First-principles data

Compound, Symmetry, Theory, Result
TaFeCoBe, No. 216, HSE, calculated band gap Eg 1.08 eV
Li3MoO4, No. 7, r2SCAN+U, volume per atom 9.2 Å³ per atom
KMo2O4, No. 2, HSE, net spin moment 0.00 Bohr magnetons per atom
ordered Cs1.5K0.5ReN3, No. 12, r²SCAN, net spin moment 0.00 Bohr magnetons per atom